First-principles data

Y₅Bi₄Se(110) surface (space group #87), t_film = 13.7 Å by GGA-PBEsol -> vacuum work function 3.85 eV
LaPd₂Ga(101̄0) surface (space group #166), t_film = 7.6 Å by r²SCAN -> vacuum work function 3.21 eV
VNi2Al (space group P4/mmm), (110) surface, 3.7 Å film by PBEsol+SOC -> vacuum work function 4.50 eV
BaMg, (101)-oriented slab, roughly 12 Å in thickness, outermost Ba sites occupied by La by HSEsol+SOC -> vacuum work function 3.27 eV
MgYPd, (001) film, about 13 Å thick (on the ordered crystal's own axes), with Lu for the outermost Y by r²SCAN -> vacuum work function 3.27 eV
Ta₂Ru(101) surface (space group #123), t_film = 12.1 Å by TASK -> vacuum work function 3.66 eV
RuCuAl₃(110) surface (space group #107), t_film = 8.8 Å by LDA -> vacuum work function 4.49 eV
TiGe, (001)-oriented slab, film thickness ~9 Å by optB86b-vdW -> vacuum work function 4.11 eV
VWFe₂(110) surface (space group #123), t_film = 5.8 Å by r²SCAN (remark: doubtful) -> vacuum work function 4.61 eV
SrPdP(001) surface (space group #198), t_film = 9.5 Å by BLYP -> vacuum work function 2.88 eV
Zr₄Al(110) surface (space group #87), t_film = 19.8 Å by vdW-DF3-opt1 -> vacuum work function 3.56 eV
Ni₈N(111) surface (space group #225), t_film = 4.1 Å by GGA-PBEsol -> vacuum work function 5.26 eV
Pt₃TiTeSe₇ (space group #8), two-dimensional crystal, 2-layer stack by rVV10 (remark: doubtful) -> vacuum work function 5.30 eV
IrCu₃(100) surface (space group #129), t_film = 5.4 Å by GGA-PBEsol -> vacuum work function 4.81 eV
Hf2Ti4In2C (space group I4/mmm), (101) surface, 19.6 Å film by r2SCAN+SOC -> vacuum work function 4.35 eV
ZrRuSb (space group F-43m), (110) surface, 19.9 Å film by GGA-PBEsol -> vacuum work function 3.99 eV
Hf5TiN5 (space group C2/m), (100) surface, 9.4 Å film by r2SCAN+SOC -> vacuum work function 3.37 eV
Mg₃Pd₃Ga₂(110) surface (space group #63), t_film = 7.7 Å by r²SCAN -> vacuum work function 3.89 eV
BaMgAu2Zn2 (space group P-3m1), (10-10) surface, 3.9 Å film by optB88-vdW -> vacuum work function 3.50 eV
PtAuAgZn(110) surface (space group #99), t_film = 6.1 Å by HSE -> vacuum work function 4.76 eV
Ti₂NbVO₈(100) surface (space group #44), t_film = 9.8 Å by LDA -> vacuum work function 5.00 eV
Mg₃RhCu₂(110) surface (space group #123), t_film = 8.9 Å by HSE -> vacuum work function 3.97 eV
Rh5Zn4Si (space group P4/mmm), (110) surface, 8.3 Å film by GGA-PBEsol -> vacuum work function 4.91 eV
TiV₃C₂P₂(112̄0) surface (space group #156), t_film = 6.1 Å by HSEsol -> vacuum work function 4.56 eV
PuOsB4 (space group Cmmm), (010) surface, 4.7 Å film by GGA-PBEsol (remark: not the ground state) -> vacuum work function 3.26 eV
Zr₄N₅, (100)-oriented slab, roughly 11 Å in thickness, outermost N sites occupied by O by r²SCAN -> vacuum work function 1.61 eV
Hf2ZnC (space group R-3m), (11-20) surface, 9.7 Å film by GGA-PBEsol -> vacuum work function 3.33 eV
Au₂AgSn₄(101̄1) surface (space group #166), t_film = 11.6 Å by GGA-PBEsol -> vacuum work function 4.21 eV
ordered Hf₀.₂₅Ti₀.₇₅Si(110) surface (space group #26), t_film = 8.3 Å by r²SCAN -> vacuum work function 3.73 eV
LuPd₂Si(100) surface (space group #62), t_film = 10.7 Å by GGA-PBEsol -> vacuum work function 4.61 eV
RuRh2Pt (space group P4mm), (110) surface, 3.8 Å film by LDA -> vacuum work function 5.42 eV
Ba₄Mg₃Ag(110) surface (space group #123), t_film = 11.9 Å by GGA-PBEsol -> vacuum work function 2.50 eV